DFT results

LAK gives Ti2Ni3Pd3 in C222, no. 21 (remark: doubtful: it includes the strain energy of another functional's geometry) an enthalpy of mixing ΔH_mix from the I4/mmm end members TiPd3 and TiNi3 of 61.33 meV per atom.